DFT results

crystal; symmetry; method; density of states at the Fermi energy including spin-orbit interaction [per eV per atom]
FePd12Sn3; P4/mmm, #123; r2SCAN meta-GGA; 0.42
Ca6NOSb2; Fm-3m, #225; r2SCAN meta-GGA; 0.22
Nb8RhSb4Si2; I-42m, #121; r2SCAN meta-GGA; 0.51
AgAl4Pt3Y2; P-4m2, #115; r2SCAN meta-GGA; 0.57